Computed values

[rigid-ion Morse (force field)] ScAlSi2O7 (space group C2), -0.75% biaxial strain in the (100) plane: volume = 11 Å^3/atom
[rev-vdW-DF2] trigonal TaWS3Te (space group P3m1, #156): electronic DOS in a window of about ±0.2 eV centered on the Fermi energy = 0.436 states/eV per atom
[PET-OMAD-S (machine-learned potential)] monoclinic ZrNb2PdSi4 (space group Pm, #6): Hill shear modulus = 50.90 GPa, E_VRH = 138.1 GPa
[SCAN] monoclinic Ga3AlO6 (space group Cm, #8): direction-averaged hole mass mh (harmonic mean) = 3.382 m0
[DFT (PBEsol)] rhombohedral NaCu3O2 (space group R-3m, #166): volume = 14 Å^3/atom
[optB88-vdW] post-perovskite MgGeO3: energy per atom referenced to the C2/m structure = 4.76 meV per atom
[DFT (LDA)] orthorhombic MgCdSSe (space group Pmm2, #25): ΔHf = -1.0 eV per atom
[HSE06@PBE] monoclinic Ga3LuO6 (space group Cm, #8): computed Eg = 4.1 eV